Formula; Symmetry; Case; Functional; Remark; Result
Mn2NiCd; P4/mmm; -; PET-OMat-S (machine-learned potential); -; lowest Γ-point phonon frequency excluding acoustic modes (imaginary reported as negative) 100.8 cm⁻¹
Al5AsP4; #119; -; WC; -; calculated minimum direct energy gap 1.501 eV
Mg2Cd2Se3Te; Pmm2; -; PBE; -; cell volume per atom 29.9 Å³ per atom
Cu4AlVO6; F222; -; SevenNet-l3i5 (machine-learned potential); without LO-TO splitting; highest Γ-point phonon frequency 571 cm⁻¹
PbSi5; #156; uniaxially strained by +2.4% along [0001], zero transverse strain; PBE; -; calculated band gap E_g 0.00 eV
K2O6SbTa; #123; -; PBE; -; "ρ_calc 6.083 g/cm^3; mean nearest-neighbour (NN) spacing 2.175 Å; lattice parameter a 4.028 Å; lattice parameter c 8.022 Å; average of the 6 shortest interatomic distances from the Sb site 2.012 Å"
C3N3Ru2Ta4; #189; in the Ta4Nb2C3N3 lattice; r²SCAN; doubtful; electronic DOS in a window of about ±0.4 eV centered on the Fermi energy 0.553 states/eV per atom
GaIn2O6Y; #146; -; r²SCAN; -; m_h* (harmonic average over directions) 1.871 m₀